MgBeCu2F8 (P-1)
functional: r2SCAN
remark: doubtful
hole effective mass (harmonic mean over directions): 8.719 mₑ

HfGeAs (P4/nmm, No. 129)
functional: PBEsol
resistivity–mean free path product in the basal plane: 10.66 10⁻¹⁶ Ω m²
product of resistivity and electron mean free path along the c direction: 40.88 10⁻¹⁶ Ω m²
Voigt-Reuss-Hill Poisson ratio ν_VRH: 0.239
longitudinal wave velocity of the polycrystalline aggregate: 4.796 km/s
transverse sound velocity vt of the polycrystalline aggregate: 2.807 km/s
θD from elastic constants: 353.4 K